Calculated properties

- NaLi₇O₈ (Imm2): GGA-PBEsol (remark: doubtful) electron effective mass 1.73 mₑ